a single Ta adatom on bare Si(100), with buckled dimers (p(2×2)) (unreacted with the surface) was studied in rev-vdW-DF2 (remark: the same calculation in r2SCAN+rVV10 missed its lab check; may include a change of the surface itself), where its binding energy against the free atom (positive if bound) equals 6.65 eV.